* C49 zirconium disilicide, (001) surface plane, 7.3 Å film: r2SCAN (remark: doubtful: it includes the strain energy of another functional's geometry) surface energy γ 1.6 J m-2
* RuNiAl2 intermetallic in P4/mmm, tetragonal, (110) surface plane, 6.3 Å film: PBEsol surface energy γ 2.2 J m-2
* PtCu6 intermetallic in C2/m, monoclinic, (100) surface plane, 4.3 Å film: PBE surface energy γ 1.4 J m-2
* PtAs2 (platinum diarsenide) in P-3m1, trigonal, (10-11) surface plane, 15.7 Å film: PBEsol (remark: doubtful: it includes the strain energy of another functional's geometry) surface energy γ 0.7 J m-2
* rock salt strontium oxide in Fm-3m, cubic, (001) surface plane, 7.7 Å film: PBE (remark: doubtful: it includes the strain energy of another functional's geometry) surface energy γ 0.5 J m-2
* NiRhCuAl in Pmm2, (110) surface, 6.4 Å film: MACE-MPA-0 (machine-learned potential) surface energy γ 1.3 J m-2
* C40 niobium disilicide, (0001) surface plane, 6.6 Å film: LDA (remark: doubtful: it includes the strain energy of another functional's geometry) surface energy γ 2.6 J m-2
* niobium tungsten silicide NbWSi4 in Cmmm, orthorhombic, (010) surface plane, 4.0 Å film: r2SCAN+rVV10 (remark: doubtful: it includes the strain energy of another functional's geometry) surface energy γ 2.5 J m-2
* 2H-zinc selenide, (10-10) surface plane, 14.0 Å film: PBE+D3(BJ) (remark: doubtful: it includes the strain energy of another functional's geometry) surface energy γ 0.5 J m-2 [experiment: ZnSe (F-43m): surface energy 0.6 J/m² ((110) face, fracture energy, fracture experiments)]
* CuZn intermetallic in R-3m, rhombohedral, (11-20) surface plane, 5.3 Å film: PBEsol surface energy γ 1.5 J m-2
* rutile molybdenum dioxide, (001) surface plane, 4.8 Å film: PBEsol (remark: doubtful: it includes the strain energy of another functional's geometry) surface energy γ 1.3 J m-2
* Ag2CuAl intermetallic in I-4m2, tetragonal, (100) surface plane, 7.7 Å film: PBEsol surface energy γ 1.4 J m-2
* Pd2Ni3 intermetallic in C2/m, monoclinic, (001) surface plane, 5.5 Å film: PBEsol (remark: doubtful: it includes the strain energy of another functional's geometry) surface energy γ 2.5 J m-2
* tantalum niobium nitride Ta2NbN3 in P-62m, hexagonal, (10-10) surface plane, 18.0 Å film: PET-OMat-S (machine-learned potential) surface energy γ 2.8 J m-2
* TaP (tantalum phosphide) in I4_1md, tetragonal, (110) surface plane, 7.0 Å film: PBEsol surface energy γ 2.6 J m-2
* RhCu in P-6m2, (11-20) surface, 5.3 Å film: PBE surface energy γ 2.0 J m-2
* MoPtNi in Imm2, (100) surface, 6.7 Å film: RPBE (remark: doubtful: it includes the strain energy of another functional's geometry) surface energy γ 2.3 J m-2
* L12 Ag3Au, (111) surface plane, 7.0 Å film: EAM (force field) surface energy γ 0.9 J m-2
* Mo2GeSi3 in Amm2, orthorhombic, (010) surface plane, 4.6 Å film: PBEsol surface energy γ 2.2 J m-2
* MnFe2 in Fmmm, (001) surface, 18.1 Å film: PET-OMat-S (machine-learned potential) surface energy γ 2.5 J m-2
* CsCl-type LiAg in Pm-3m, (110) surface, 13.4 Å film: LDA (remark: doubtful: it includes the strain energy of another functional's geometry) surface energy γ 0.8 J m-2
* MoP (molybdenum phosphide) in P6_3/mmc, hexagonal, (10-10) surface plane, 5.5 Å film: PBEsol (remark: doubtful: it includes the strain energy of another functional's geometry) surface energy γ 1.9 J m-2
* wurtzite copper(I) iodide, (10-10) surface plane, 3.6 Å film: SevenNet-0 (machine-learned potential) surface energy γ 0.1 J m-2
* L10 NiPt in P4/mmm, tetragonal, (110) surface plane, 11.4 Å film: PBEsol surface energy γ 2.4 J m-2